First-principles data

According to DFT-PBE, the (001) surface plane of rocksalt ZrN (slab thickness = 11.5 Å) has a surface energy σ of 1.39 J m⁻².
According to DFT (LDA), a neutral sulfur vacancy defect (4-fold site) in covellite CuS (P6_3/mmc, No. 194) (36-atom host supercell, S-rich regime) (remark: doubtful: it includes the strain energy of another functional's geometry) has a defect formation energy of 2.07 eV.
At the DFT-r2SCAN level, the (100) surface of CoCu2 (I4/mmm) (3.7 Å film) shows a mean density of states in a window of roughly ±0.2 eV centred on EF of 0.439 states/eV per atom, a spin polarisation of the electronic states near the Fermi level of -33.12 % and a maximum site-projected spin moment of 1.987 μB.
According to DFT-PBEsol, the (101) surface plane of Fe2B (I4/mcm, No. 140) (slab thickness = 4.8 Å) has a mean density of states in a window of roughly ±0.2 eV centred on EF of 0.830 states/eV per atom, a spin polarisation of the electronic states near the Fermi level of -46.91 % and a maximum site-projected spin moment of 2.388 μB.
At the DFT-r2SCAN level, the (100) surface plane of YRu2Si2 (I4/mmm, No. 139) (slab thickness = 4.1 Å) shows an E_vac − EF of 4.37 eV.
At the DFT-PBEsol level, selenium substituting for phosphorus in GaP (1 of 16 replaced) shows an a-axis lattice constant of 5.455 Å, a mean distance between the dopant and its 4 nearest neighbours of 2.522 Å and a volumetric strain based on volume per atom of 1.107 %.
At the r²SCAN+D3(BJ) level, a 2D sheet of WMoS2Se2 (Pm, No. 6) (3 monolayers) shows an energy of cleavage of 0.46 J m⁻².
According to SevenNet-l3i5+D3(BJ) (machine-learned potential), InAl2GaAs3Sb (Cm, No. 8) has a polycrystalline P-wave velocity of 4.450 km s⁻¹, a transverse sound velocity vt of the polycrystalline aggregate of 2.287 km s⁻¹ and a Debye temperature ΘD from the average sound velocity of 257.6 K.
According to DFT (LDA), sulfur substituting for arsenic in CdGePAs (R3m, No. 160) (1 of 7 replaced) has a mean density of states in a window of roughly ±0.4 eV centred on EF of 0.343 states/eV per atom.
According to DFT-PBE, CdCuSb (F-43m, No. 216) (remark: doubtful: the k-mesh, or the interpolation on it, may be too coarse) has a mean density of states in a window of roughly ±0.4 eV centred on EF of 0.289 states/eV per atom.
According to HSE06@PBE, the (001) surface plane of alpha-cristobalite SiO2 (P4_12_12, No. 92) (slab thickness = 15.8 Å) has a calculated bandgap energy of 5.71 eV. Experimentally, bulk SiO2 (quartz, P3121) has a band gap of 9.0 eV (approximate).
According to DFT (LDA), Ga2AsBi (R3m, No. 160) has an a-axis lattice constant of 4.189 Å, a c of 20.70 Å, a theoretical density of 6.703 g/cm^3, a mean NN distance of 2.503 Å and a minimum atomic pair distance r_min of 2.426 Å.
At the PET-OMat-S (machine-learned potential) level, BaPbN2C2S2Cl2 (Pm, No. 6) (remark: doubtful: it includes the strain energy of another functional's geometry) shows a formation energy from the elements of -0.79 eV atom⁻¹.
At the PET-OMat-S (machine-learned potential) level, RbTi2CP (P4mm, No. 99) shows a GH of 16.45 GPa, an isotropic Young's modulus in the Voigt–Reuss–Hill (VRH) scheme of 44.32 GPa, a C11 of 108.8 GPa, a C12 of 71.13 GPa, a C13 of 13.38 GPa and a C33 of 63.99 GPa.
At the PET-OMat-S (machine-learned potential) level, IrPd3 (Pm-3m, No. 221) shows a bulk elastic modulus of 191 GPa.
According to SevenNet-0 (machine-learned potential), aluminum substituting for tin (site 1 of 3) in ordered Sn0.375Si0.625 (R3m, No. 160) (1 of 12 replaced) has a substitutional energy of -0.16 eV.
At the DFT (LDA) level, selenium substituting for arsenic in GaAl2PAs2 (I-4m2, No. 119) (doped with 10% selenium) shows a calculated largest spacing between adjacent energy levels near the Fermi level of 1.377 eV and a calculated energy gap between occupied and unoccupied states of 0.000 eV.
According to DFT-r2SCAN, Rb2B2SeS5 (P21) has a mean nearest-neighbour distance of Se of 2.120 Å and a mean nearest-neighbour distance of S of 1.916 Å.
At the DFT-PBEsol level, Sc2AlN3 (Cmc21) shows a cell volume per atom of 12.1 Å3/atom.
According to PET-OMat-S+D3(BJ) (machine-learned potential), a neutral aluminum vacancy defect in ordered Ga0.5Al0.5P (R3m, No. 160) (pure-element reservoirs, 28-atom supercell) has a defect formation energy of 2.96 eV.
According to HSEsol, a 2D sheet of Pt4Se3S3Te2 (remark: doubtful) has an EA of 4.72 eV.
At the DFT-r2SCAN level, ordered AlSb0.5As0.5 (P-4m2, No. 115) shows a cell volume per atom of 26.1 Å3/atom.
At the DFT-PBEsol level, a (001)-oriented film of MoNi (t_film ≈ 11 Å, surface ∥ parent {001}_tet) shows a mean density of states in a window of roughly ±0.2 eV centred on EF of 1.594 states/eV per atom.
According to DFT (LDA), a (001)-oriented film of TiSi2 (thickness ~8 Å, Zr replacing the outermost Ti atoms) has a mean NN distance of 2.536 Å, a height difference Δz between the highest and lowest atoms of 6.822 Å and a substituent–host NN distance in the slab of 2.710 Å.